Computed values

Compound	System	Functional	Remark	Result
surface dissociation step C2H2(ad) → 2 CH(ad) on ruthenium(10-11)	-	rev-vdW-DF2	this method missed its lab check	activation barrier from the adsorbed reactant 0.38 eV; energy of the transition state relative to the gas-phase reactant -3.03 eV
dissociation of adsorbed cyclo[CCHCHCHCHCH] into cyclo[CCCHCHCHCH]* and H* on Ir(111)	-	rev-vdW-DF2	this method missed its lab check	activation barrier from the adsorbed reactant 1.01 eV
the reaction Mo(N(CH3)2)4* → Mo(CH3NCH2)(N(CH3)2)3* + H* on Mo(110) precovered with 9.1 NH per nm²	1.75 nm² cell	RPBE//rev-vdW-DF2	the layer rearranges into a higher form than its reference, and a lower one may exist; the reactant is unbound in this method, so this means little	activation barrier from the adsorbed reactant 0.72 eV
the reaction (MeCp)* → cyclo[C(CH2)CHCHCHCH]* + H* on Rh(211)	-	r²SCAN+rVV10//rev-vdW-DF2	the same calculation in rev-vdW-DF2 missed its lab check; the slab's lower magnetic state isn't used	activation barrier from the adsorbed reactant 0.33 eV
splitting of chemisorbed N(CH3)2 into adsorbed CH3NCH2 and a hydrogen adatom on Al-terminated RuAl(100)	-	rev-vdW-DF2	this method missed its lab check	activation barrier from the adsorbed reactant 1.18 eV
the reaction COH* → OH* + C* on Al/Ir-terminated IrAl(110)	-	rev-vdW-DF2	this method missed its lab check	activation barrier from the adsorbed reactant 0.99 eV
H atom transfer from adsorbed H2O to the Si-terminated (112) surface of tetragonal MoSi2, leaving OH*	-	rev-vdW-DF2	this method missed its lab check	activation barrier from the adsorbed reactant 0.40 eV; energy of the transition state relative to the gas-phase reactant -0.04 eV
H atom transfer from adsorbed SiH2I to the Si-terminated (112) surface of tetragonal WSi2, leaving SiHI*	-	r²SCAN+rVV10//rev-vdW-DF2	the same calculation in rev-vdW-DF2 missed its lab check	activation barrier from the adsorbed reactant 0.53 eV